1. hydrolytic cleavage of the silicon–germanium bond of the SiGe model compound SiH2(OH)-GeH3 by H2O in an aqueous medium, 3 further explicit waters, in pure water, associative path: r²SCAN-D4/SMD//B3LYP-D4 (remark: this method missed its lab check; the change with temperature is unreliable; ωB97M-V's barriers for Ge and SiGe are far above those from measured etch rates) per-bond log10 TST rate (rate in s⁻¹) in water alone at T = 80 °C -0.1, per-bond log10 TST rate (rate in s⁻¹) in water alone at T = 160 °C 0.8
2. Al(CH3CH(CH2)CH3)3I adsorbed on Al-terminated Al3Ti(110): rev-vdW-DF2 (remark: this method missed its lab check) formation energy taking Al(s), CH4(g), HI(g) and H2(g) as the reference states 5.23 eV
3. zincblende GeSi, magnesium at an interstitial site, ordered model, charge +2: GGA-PBEsol d_Mg–Si (4 nearest Si) 2.55 Å, longitudinal force constant ΦL(Mg–Si) for the 4 Si atoms nearest to Mg 4.4 eV/Å², d_Mg–Ge (6 nearest Ge) 2.83 Å, longitudinal force constant ΦL(Mg–Ge) for the 6 Ge atoms nearest to Mg 1.8 eV/Å²
4. amorphous SiO2 with 4.1 OH/nm², reaction BuCCH → C6H9* + H* (by C-H scission, opening one of the surface's Si-O bonds; BuCCH = 1-hexyne), 1.45 nm² cell, gas at 10 Pa: transition-state theory on ωB97M-V//r²SCAN+rVV10 (remark: r2SCAN+rVV10 missed its lab check on sticking probabilities; a higher saddle may lie on the way; one patch of a glass that a learned potential made; the slab has a lower form; with estimated vibrations) decadic logarithm of the rate coefficient in s⁻¹ for reaction out of the adsorbed state at 250 °C -10.2